First-principles data

Calculations on the monoclinic CrNbS₅ (100) surface in P2₁/m (outermost layer S, subsurface S and S) with r2SCAN+rVV10 yield a surface relaxation Δz of the outer S atoms (relative to the slab center, outward positive) of -0.02 angstrom.